At the PBEsol level, ZrSnO$_{4}$ in I-4m2, No. 119 ((001)-plane biaxial strain: +2.4%) shows a wavenumber of the lowest-lying optical phonon at the Brillouin zone centre (negative if imaginary) of 133.5 1/cm, an average lattice thermal conductivity at room temperature of 17.35 W/m-K, a lattice thermal conductivity perpendicular to the c axis at room temperature of 20.57 W/m-K and an isotropic average of the lattice thermal conductivity tensor at room temperature in the absence of isotopic disorder of 17.67 W/m-K. At the r²SCAN+D3(BJ) level, B2S3 in Cmc21 (+0.5% uniaxial strain along [100]) shows a wavenumber of the lowest-lying optical phonon at the Brillouin zone centre (negative if imaginary) of 163.4 1/cm, a one-third of the trace of the high-frequency dielectric tensor of 6.764 and a static refractive index n(0) averaged over directions of 2.601. At the HSE06 level, Fr$_{2}$KInH$_{2}$F$_{4}$ in I4/mmm, No. 139 shows a wavenumber of the lowest-lying optical phonon at the Brillouin zone centre (negative if imaginary) of 42.57 1/cm. According to HSE06, CoTe in P63/mmc has a wavenumber of the lowest-lying optical phonon at the Brillouin zone centre (negative if imaginary) of 125.9 1/cm.